{"compound": "hydroxylated monoclinic HfO2(-111) surface (2.3 terminal OH/nm², 2.3 bridging OH/nm²)", "system": "surface Hf atom (bonded to 6 O, and to N of the adsorbate; 1.7 Å below the adsorbate-free surface's top heavy atom; one of 2 alike) beside intact adsorbed Hf(NEtMe)4, adsorbed at a surface density of 0.76 × 10¹⁴ per cm²", "method": "r2SCAN+rVV10", "shortest Hf–O bond length [Å]": 2.08, "largest bond length d(Hf–O) [Å]": 2.28, "substrate–adsorbate bond distance d(Hf–N) [Å]": 2.38}